First-principles data

compound & symmetry & functional & real part of the dielectric function at 633 nm & Im(ε) at 633 nm \\
\hline
V₂ReSi & No. 40 & r²SCAN & 6.4 & 35 \\
Sc₆Pb₅ & No. 72 & r²SCAN & 3.4 & 21 \\
Y₃CuAl₄ & No. 59 & r²SCAN & -2.6 & 19 \\
La₂Ir₄SnSb₃ & No. 115 & r²SCAN & 4.3 & 14 \\
tetrapalladium sulfide & No. 114 & r²SCAN & -0.16 & 15 \\
ordered In₀.₆₂₅Ga₀.₃₇₅ & No. 65 & r²SCAN & -46 & 15 \\
CrMnAlC & No. 164 & r²SCAN & 9.2 & 20 \\
La₄BiSe₂S & No. 74 & r2SCAN+rVV10 & 3.5 & 3.3 \\
CaPdZn₂Ge & No. 44 & r²SCAN & -8.3 & 13 \\
La₃Cu₃Al₈ & No. 71 & r²SCAN & -0.38 & 29 \\
BaCoGa3 & Pm-3m & r²SCAN & 12 & 22 \\
Cu₆Ag & No. 71 & r²SCAN & -11 & 7.7 \\
NiIn₂SnTe & No. 123 & r2SCAN+rVV10 & 5.2 & 39 \\
Nb₃N & No. 62 & r²SCAN & 2.7 & 30 \\
ZnGa₃ & No. 221 & r²SCAN & -62 & 17 \\
fluorite-type AuGa₂ & - & r²SCAN & -3.0 & 19 \\